When GaAgHf₂ (Fm3̄m, #225) is calculated with AM05, the calculated band gap is 0.00 eV.
We ran r2SCAN on PtMg₂O₄ (Imma, #74) and found that its calculated minimum direct energy gap is 1.587 eV.
When Al₃BNP₃ (Cm, #8) is calculated with PBEsol, the lowest q = 0 optical phonon frequency ν_opt (minus sign if imaginary) is 99.76 1/cm.
We ran PBEsol on ordered AgGaS₀.₅Se₁.₅ (C2, #5) (under biaxial strain of +0.8% in the (001) plane) (remark: without LO-TO splitting) and found that its ω_max(Γ) is 326 1/cm.
When YCaAsS (R3m, #160) is calculated with LDA, the cell volume per atom is 22.7 Å^3/atom.
We ran PBEsol on CdPb₅Se₃Te₃ (P3m1, #156) and found that its conduction-band effective mass is 0.17 m_0.
When Sn₂Zn (Fm3̄m, #225) is calculated with PET-OMat-S (machine-learned potential), the incompressibility is 50 GPa.
We ran LAK on LaIrGa3 (I4mm) and found that its cell volume per atom is 20.7 Å^3/atom.
We ran r2SCAN+SOC on Ga₄Au₂YCa (Amm2, #38) and found that its ΔH_f is -0.71 eV per atom.
We ran r2SCAN on Y₃GeTe₂ (P3̄m1, #164) and found that its ρ_ph(300 K) in the ab plane is 31.24 μΩ cm, its phonon-limited resistivity along the c axis at 300 K is 29.01 μΩ cm, its e-ph coupling constant is 0.296 and its electronic mean free path ℓ at 300 K is 8.166 nm.
We ran AK13 on zinc-blende silicon carbide and found that its calculated minimum direct energy gap is 5.207 eV. When SiC (F-43m) is measured, the smallest direct gap is 6.0 eV (cubic, 300 K).
We ran HSE06 on Hg5Se4Te (R3m) (on the lattice of Cd5Se4Te) and found that its calculated band gap is 0.00 eV.
We ran TASK on NiNbAs (P6̄2m, #189) and found that its electronic DOS in a window of about ±0.2 eV centered on the Fermi energy is 0.554 states/eV per atom.
We ran PBEsol on Li2LaInTe4 (P2/m) and found that its cell volume per atom is 28.3 Å^3/atom.
When Ru₂MoNb₃ (P4/mmm, #123) is calculated with PET-OMat-S (machine-learned potential), the incompressibility is 219 GPa.
When Zn₂Zr (P6₃/mmc, #194) is calculated with HSE06, the electronic DOS in a window of about ±0.2 eV centered on the Fermi energy is 0.274 states/eV per atom.
When SnGe₅S₂Te₄ (Cm, #8) is calculated with HSE06, the ΔH_f is -0.10 eV per atom.
When AlGaBaSe₄ (P4/nbm, #125) (under biaxial strain of +0.75% in the (001) plane) is calculated with rVV10 (remark: without LO-TO splitting), the ω_max(Γ) is 368 1/cm.
When hexagonal lanthanum oxide is calculated with r2SCAN, the frequency of the highest optical mode at Γ in the computed cell is 532.3 1/cm.
When InNaRb₂F₆ (I4/m, #87) is calculated with HSE06, the calculated band gap is 7.74 eV.
When AlPt₂ZrCa (I4̄m2, #119) is calculated with r2SCAN, the ρ_ph(300 K) in the ab plane is 64.28 μΩ cm, the phonon-limited resistivity along the c axis at 300 K is 69.35 μΩ cm, the e-ph coupling constant is 0.684 and the electronic mean free path ℓ at 300 K is 2.754 nm.
We ran vdW-DF-cx on InWO₄ (Cmmm, #65) (under biaxial strain of +2% in the (001) plane) and found that its cell volume per atom is 12.6 Å^3/atom.
We ran PBEsol on ordered Mg₀.₅Cd₀.₅S₀.₂₅Te₀.₇₅ (Cm, #8) (1.5 GPa) and found that its lowest q = 0 optical phonon frequency ν_opt (minus sign if imaginary) is 28.99 1/cm.
We ran AM05 on Ti₂VSiC₄ (P3m1, #156) and found that its ΔH_f is 0.00 eV per atom.
We ran sX-LDA on Li2BaTiO4 (I-42m) and found that its calculated minimum direct energy gap is 6.027 eV.
When V₂Hg₂O₇ (C2/m, #12) is calculated with PBEsol, the ΔH_f is -1.66 eV per atom.
We ran r2SCAN on Cd2MgS2Te (Imm2) and found that its calculated band gap is 1.56 eV.
When TiVNi2Si4 (P4/mmm) is calculated with HSE06, the lowest q = 0 optical phonon frequency ν_opt (minus sign if imaginary) is 16.99 1/cm.
We ran PBEsol on ScCu3In2O6 (P-3m1) (remark: doubtful) and found that its average high-frequency dielectric constant is 5.756, its average κ_L at 300 K is 16.89 W/mK, its lattice contribution to the thermal conductivity normal to the c axis at 300 K is 16.36 W/mK, its c-axis component of the lattice thermal conductivity tensor at 300 K is 17.97 W/mK, its isotopically pure lattice thermal conductivity κ_pure at 300 K, averaged over x, y and z is 17.19 W/mK and its long-wavelength index of refraction (isotropic average) is 2.399.
We ran HSEsol on MgCaBaTe₃ (Cmcm, #63) (under biaxial strain of -1.5% in the (100) plane) and found that its calculated minimum direct energy gap is 2.209 eV.
We ran HSE06 on Pb₅MgSSe₅ (P2/m, #10) (under biaxial strain of +4.5% in the (001) plane) and found that its lowest q = 0 optical phonon frequency ν_opt (minus sign if imaginary) is -51.68 1/cm.
When ordered Ba₀.₅Sr₀.₅Te (R3̄m, #166) (+1.5% [112̄0] uniaxial strain) is calculated with PBEsol+D3, the lowest q = 0 optical phonon frequency ν_opt (minus sign if imaginary) is 83.60 1/cm.